First-principles data

Formula	Case	Functional	Remark	Result
rock-salt sodium iodide	V(I)× defect, net charge 0, unpaired electrons: 1	r2SCAN meta-GGA	this method missed its lab check	formation energy (against half a free I2 molecule) 4.02 eV
rock-salt rubidium chloride	V(Cl)× defect, net charge 0, unpaired electrons: 1	r2SCAN meta-GGA	this method missed its lab check	formation energy (against half a free Cl2 molecule) 4.78 eV